NiTaF6 (P4/mmm, #123) (P4/mmm configuration, 33% heteroatomic pairs) was studied in HSEsol (remark: doubtful: it includes the strain energy of another functional's geometry), where its ΔE vs. Fm-3m order equals 213.9 meV/atom. Within WC, Sr2AgBi (Pm-3m) (remark: doubtful: it includes the strain energy of another functional's geometry) is found to have a ΔE vs. Fm-3m order of 78.50 meV/atom. Within PET-OMat-S+D3(BJ) (machine-learned potential), Ba2TiSnO6 (P4/mmm, #123) (P4/mmm configuration, 67% heteroatomic pairs) is found to have a ΔE vs. Fm-3m order of 8.150 meV/atom. MgPd2Zn (Pm-3m, #221) was studied in r2SCAN meta-GGA, where its ΔE vs. Fm-3m order equals 3.685 meV/atom.